Task: estimate the RPBE//rev-vdW-DF2 result for BN adsorbed on Ru(10-15) (remark: the same calculation in rev-vdW-DF2 missed its lab check).
Answer: E_f [BH₃(g)/NH₃(g)/H₂(g) reference] -1.64 eV

Task: estimate the DFT-r2SCAN result for neutral V_Mo in dimolybdenum carbide (Mo₂C) (space group Pbcn, no. 60) (remark: not checked against measurements).
Answer: E_f (bulk Mo reference) 2.52 eV

Task: estimate the optB88-vdW//rev-vdW-DF2 result for NH₂ adsorbed on Rh(111) with an N precoverage of 6.0 nm⁻² (1.01 nm² cell) (remark: the same calculation in rev-vdW-DF2 missed its lab check on clean surfaces; the layer has a lower arrangement that the search missed).
Answer: formation energy ΔEf with respect to gaseous NH₃ and H₂ -0.32 eV and adsorption energy difference from the bare surface (positive if weaker) 0.16 eV

Task: estimate the HSE06 (relaxed in HSE06) result for N occupying the oxygen site in underdense a-InGaZnO₄ (ρ = 5.24 g cm⁻³) (at an O site originally bonded to Ga at 1.84 Å, Ga at 1.84 Å, Zn at 2.04 Å, Fermi level at the conduction band minimum, against ½N2 and ½O2) (remark: a learned potential made the glass; not checked against measurements, and a related check on crystals missed; one site in one model).
Answer: formation energy in charge state +1 5.50 eV, formation energy in charge state 0 4.41 eV and formation energy in charge state -1 3.90 eV

Q: What does rev-vdW-DF2 give for Co(0001) with adsorbed CH₂C(O)CHCC (remark: this method missed its lab check)?
A: The E_f [CH₄(g)/H₂O(g)/H₂(g) reference] is 6.04 eV.

Task: estimate the optB88-vdW//rev-vdW-DF2 result for Al(acac) adsorbed on Al/Ir-terminated IrAl(110) (acac: acetylacetonate) (remark: the same calculation in rev-vdW-DF2 missed its lab check).
Answer: formation energy (reference phases: Al(s), CH₄(g), H₂O(g), H₂(g)) 1.29 eV

Q: What does optB88-vdW//rev-vdW-DF2 give for the adsorbed Ta(CH₃OH)(CH₃O)N species on the N-terminated (10-11) facet of ε-phase TaN (remark: the same calculation in rev-vdW-DF2 missed its lab check)?
A: The formation energy with Ta(s), CH₄(g), H₂O(g), NH₃(g) and H₂(g) as reference species is -2.27 eV.

Q: What does rev-vdW-DF2 give for Cu(111) with adsorbed CH₃N(CH₂)CH₂ (remark: this method missed its lab check)?
A: The E_f [CH₄(g)/NH₃(g)/H₂(g) reference] is 3.52 eV.

Task: estimate the DFT-r2SCAN result for interstitial H near the Ge(001)/GeO₂ interface (4.2 Å into the Ge from interface 1, bonded to 2 Ge at charge +1, bonded to 1 Ge at charge -1, Fermi level at the VBM of Ge, against H2 molecules) (remark: one site in one model; not checked against measurements).
Answer: defect formation energy in charge state +1 1.27 eV and defect formation energy in charge state 0 1.42 eV

Q: What does rev-vdW-DF2 give for TiI adsorbate on the silicon-terminated (111) face of TiSi₂ in the C54 structure (remark: this method missed its lab check)?
A: The reaction energy of formation from solid titanium, gaseous HI and gaseous H₂ is -2.41 eV.

Q: What does RPBE//rev-vdW-DF2 give for SiClN(CH₃)₂ adsorbed at the Ni-terminated (100) face of δ-Ni₂Si, with axes b < a < c (remark: the same calculation in rev-vdW-DF2 missed its lab check)?
A: The formation energy referenced to gas-phase CH₄, NH₃, SiH₄, HCl and H₂ is 0.56 eV.

Task: estimate the DFT-r2SCAN result for interstitial Cl in a non-crystalline In-Ga-Zn mixed oxide (In:Ga:Zn = 2:3:1 by moles of metal) (at a site where it rests at charge -1 as a chloride ion, with Cl bonded to In at 2.45 Å, Ga at 2.68 Å, In at 2.89 Å, Fermi level at the conduction band minimum, against ½Cl2) (remark: a learned potential made the glass; not checked against measurements; one site in one model; includes a lasting rearrangement of the glass).
Answer: formation energy in charge state -1 -0.38 eV